Calculated properties

At the r2SCAN with the coupling to phonons level, Ba$_{3}$ZnIn (Cmcm) shows an electronic heat capacity coefficient calculated with r2SCAN, after any correction for spin-orbit interaction of 9.90 mJ/(mol K²).

At the Eliashberg theory (on r2SCAN's linear response, with PBEsol's spin-orbit correction) level, Hf$_{2}$Zr$_{2}$O (P4/mmm) shows an electronic heat capacity coefficient calculated with r2SCAN, after any correction for spin-orbit interaction of 11.05 mJ/(mol K²), an anisotropic Migdal–Eliashberg critical temperature T$_{c}$ (r²SCAN, SOC-corrected where applicable) of 0.5 K, a λ of 0.42, an isotropic Eliashberg T$_{c}$ of 0.4 K, a r2SCAN London penetration depth λ$_{L}$ in the clean limit, including any SOC correction of 52 nm and a clean-limit coherence length (r2SCAN, with any SOC correction) of 1153 nm.